Computed values

compound; system; theory; theoretical bandgap energy [eV]
VSeTe; sheet; HSEsol; 0.4